L12 Cu3Pd by N12 → DOS near EF (about ±0.4 eV) 0.332 states/eV per atom
Pd3S2Sn2 (space group I213, #199), sulfur-site nitrogen (N_S), 1 in every 8 substituted by BEEF-vdW → DOS near EF (about ±0.4 eV) 0.355 states/eV per atom
BaMg6Sn2 (space group P4/mmm, #123), neutral missing barium atom (V_Ba), 36-atom simulation cell, with respect to the elemental phases by hybrid DFT (HSE06) (remark: doubtful: it includes the strain energy of another functional's geometry) → formation enthalpy 3.3 eV
Cs2H4Pd (space group P42/mnm, #136) by hybrid DFT (HSE06) → theoretical minimum direct band gap 4.173 eV